DFT results

formula	space group	functional	surface energy for the energetically favored orientation and termination [J/m2]	work function of the most stable termination of the lowest-energy surface [eV]
orthorhombic BaGeRu2Sc4	Cmcm	r2SCAN+rVV10	0.35	2.23